Pd4Cu3Sn2 in C2/m / HSEsol / density of states within about 0.4 eV of the Fermi level: 0.231 states/eV per atom
Sb$_3$Sc$_2$Y$_3$ in P6$_3$/mcm / EV93 / density of states within about 0.4 eV of the Fermi level: 0.804 states/eV per atom
chalcopyrite MgP$_2$Si, substitutional Mo impurity at the Mg site, 6.25% Mo doping / HISS / calculated gap between filled and empty levels: 1.352 eV
CdSSe$_2$TeZn$_3$ in Ima2 / B3LYP (remark: doubtful: it includes the strain energy of another functional's geometry) / energy of mixing from Cd4SSe2Te and Zn4SSe2Te in the Amm2 structure: 13.50 meV/atom
Co$_2$Ni$_2$Pt in R$\bar{3}$m / r2SCAN / net magnetic moment: 1.1 μB/atom
Ba$_2$N$_2$Zn in I4/mmm / LDA / calculated widest gap near the Fermi level: 0.471 eV / calculated gap between filled and empty levels: 0.471 eV
Y2Pd2In in P4/mbm / HISS / calculated band gap: 0.0 eV
Cl$_6$CsV in C2/m, (0 1 0) face, 17.2-Å-thick slab / PBEsol / electron affinity: 6.2 eV
Np$_2$OS in P4/mmm / SevenNet-l3i5 (machine-learned potential) / elastic Debye temperature: 230.7 K
Pd4Cu in I4/mmm, Ag substituting for Cu, 1 in 5 / r2SCAN / lattice constant a: 2.742 Å / lattice constant c: 19.28 Å / mean distance from the doped site to its 12 nearest neighbours: 2.722 Å / change in volume per atom: 1.686 %
B$_4$ScV in P6/mmm, (11$\bar{2}$0) face, 7.6-Å-thick slab / HSE12 / density of states within about 0.2 eV of the Fermi level: 0.230 states/eV per atom
CO$_2$Ti$_6$ in Pnnm, neutral Ti-site vacancy (site 1 of 2), 36-atom simulation cell / r2SCAN / density of states within about 0.4 eV of the Fermi level: 0.682 states/eV per atom
Co$_8$Cu in I4/mmm, (0 0 1) face, 3.5-Å-thick slab / PBEsol / net magnetic moment: 1.6 μB/atom
Pb$_5$SSe$_3$Te in Cm / PET-OMAD-S (machine-learned potential) / formation energy: -0.5 eV/atom
AuC$_2$Nb$_4$Si in P$\bar{6}$m2, neutral C-site vacancy, 32-atom simulation cell / r2SCAN+SOC / density of states within about 0.4 eV of the Fermi level: 0.503 states/eV per atom
Ti5Ni7 in P-3m1, (10-10) surface, 8.2 Å film / PET-OMat-S (machine-learned potential) / surface energy: 2.1 J/m2
Y5Sn3 in P63/mcm, Zn substituting for Sn, 1 in 12 / LDA (remark: doubtful: it includes the strain energy of another functional's geometry) / substitution energy: 1.9 eV
Ge$_2$Li$_4$O$_3$S$_3$ in P1 / PBEsol+D3 (remark: doubtful: it includes the strain energy of another functional's geometry) / energy of mixing from Li2GeO3 and Li2GeS3 in the Imm2 structure: 115.3 meV/atom
Nb3Ti5C8 in R3m / HSE12s / density of states within about 0.4 eV of the Fermi level: 0.200 states/eV per atom
Fe$_2$Ru$_4$Si$_3$Ti$_3$ in Imm2 / HISS+SOC / calculated band gap: 1.4 eV
S$_{10}$Sn$_4$Zr in C2/m, 2D sheet, 1 ML / r2SCAN+D3(BJ)-ATM / electron affinity: 5.7 eV
SiSn in P4322, (001) surface, 11.9 Å film, hydrogen-capped / MS1 / ionization energy: 5.0 eV
MgO$_8$Si$_2$Zn$_3$ in Imm2, neutral Zn-site vacancy (4-fold site), 28-site supercell, all Δμ = 0 relative to the elemental phases / PBEsol / formation energy: 4.8 eV
Ge$_2$Ni$_2$Tb in I4/mmm, (1 0 0) face, 4.0-Å-thick slab / HSE06 (remark: doubtful: it includes the strain energy of another functional's geometry) / surface energy: 0.9 J/m2